{"compound": "S at the [-111] Σ13 (431) symmetric tilt grain boundary in bcc Mo", "system": "one segregated atom for every 1.01 nm² of boundary", "method": "GGA-PBEsol", "remark": "only its sign in r2SCAN was checked against measurements", "free-surface minus interface segregation energy per solute atom (Rice-Wang, negative = embrittling), with the solute at its as-cleaved surface site [eV]": -2.15}